| Crystal | System | Method | Remark | Result |
|---|---|---|---|---|
| bare Ru(0001) surface versus a methylated amorphous SiO2 surface used to model SiOCH, with 2.8 Si-CH3 and 1.4 OH per nm² | initial uptake of tricarbonyl(2,3-dimethylbutadiene)ruthenium after the inhibitor aniline (100 Pa; a full layer wherever it stays), P_prec = 10 Pa | transition-state theory on rev-vdW-DF2//r²SCAN+rVV10 (no better than guessing on published processes) | this method missed its lab check on sticking probabilities; first steps on ideal surfaces, not a film's selectivity; one patch of a glass that a learned potential made; the limits are for a further step that takes 1 s or no time; the slab may have a lower form; this approach missed its lab check on selectivity; uptake on Ru(0001) may be too high; uptake on SiOCH is rough | lower limit of log10 of the uptake rate on Ru(0001) over that on SiOCH (250 °C) 12.6; lower limit of log10 of the uptake rate on Ru(0001) over that on SiOCH (350 °C) 11.6; upper limit of log10 of the uptake rate on Ru(0001) over that on SiOCH (250 °C) 15.0; upper limit of log10 of the uptake rate on Ru(0001) over that on SiOCH (350 °C) 14.0 |
| CHCHCH(a) → C2H2(a) + CH(a) on the copper (111) surface | - | optB88-vdW//rev-vdW-DF2 | not checked against measurements | reaction energy (each species adsorbed separately) 1.01 eV |